Computed values

When an O atom (bonded to 1 In and 3 Zn; 2.69 Å from the defect) at an O vacancy holding two H (charge +2; as one H on metal and a hydroxyl; the missing O was bonded to 2 In, 1 Ga and 1 Zn; nearest metals Ga at 1.7 Å, Zn at 2.2 Å, In at 2.3 Å, In at 2.3 Å and In at 3.7 Å) in amorphous InGaZnO$_4$ quenched at 270 K/ps is calculated with HSE06 on r²SCAN geometries (remark: such values missed their lab check; a learned potential made the glass), the quadrupole coupling C_Q of ¹⁷O is 3.12 MHz.